{"formula": "gas-phase dissociative electron attachment e⁻ + SeCl(NEtMe) → SeCl⁻ + NEtMe", "xc": "CCSD(T)//ωB97X-D3(BJ)", "remark": "not checked against measurements", "0 K thermochemical threshold energy [eV]": -0.05}
{"formula": "the gas-phase dissociative ionization e⁻ + Et2S → CH3CHSCH2CH3⁺ + H + 2 e⁻", "case": "parent molecule: diethyl sulfide", "xc": "r2SCAN-D4//ωB97X-D3(BJ)", "remark": "not checked against measurements", "0 K thermochemical threshold energy [eV]": 10.05}
{"formula": "the gas-phase dissociative ionization e⁻ + CuEt → Cu + C2H5⁺ + 2 e⁻", "xc": "PBE0-D3(BJ)//ωB97X-D3(BJ)", "remark": "not checked against measurements", "0 K thermochemical threshold energy [eV]": 10.22}
{"formula": "dissociative electron capture by gaseous CHF2I to give CF2I + H⁻", "xc": "CCSD(T)//ωB97X-D3(BJ)", "remark": "not checked against measurements", "0 K thermochemical threshold energy [eV]": 3.46}
{"formula": "the gas-phase dissociative ionization e⁻ + MoMeF2 → MoF2 + CH3⁺ + 2 e⁻", "xc": "CCSD(T)//ωB97X-D3(BJ)", "remark": "not checked against measurements", "0 K thermochemical threshold energy [eV]": 12.41}
{"formula": "dissociative electron attachment to gas-phase SiH(OSiH3) yielding Si(OSiH3)⁻ + H", "xc": "r2SCAN-D4//ωB97X-D3(BJ)", "remark": "not checked against measurements", "0 K thermochemical threshold energy [eV]": 2.04}
{"formula": "gas-phase ion-pair formation e⁻ + SiCpH → SiCp⁺ + H⁻ + e⁻", "xc": "B2GP-PLYP-D3(BJ)//ωB97X-D3(BJ)", "remark": "not checked against measurements", "0 K thermochemical threshold energy [eV]": 7.49}
{"formula": "the gas-phase dissociative ionization e⁻ + PbF → Pb⁺ + F + 2 e⁻", "xc": "CCSD(T)//ωB97X-D3(BJ)", "remark": "not checked against measurements", "0 K thermochemical threshold energy [eV]": 11.10}